Calculated properties

crystal & symmetry & system & method & result \\
\hline
SnS2 & No. 58 & - & DFT-r2SCAN & atomic volume 26.3 Å³ per atom \\
CuAl4 & No. 166 & - & rev-vdW-DF2 & average DOS within approximately ±0.2 eV of the Fermi level 0.382 states/eV per atom \\
La3InS & No. 221 & - & DFT-r2SCAN & atomic volume 33.5 Å³ per atom \\
LaYO2H2 & P-4m2 & 2 + 2 superlattice & DFT-r2SCAN & static relative permittivity 16.5 \\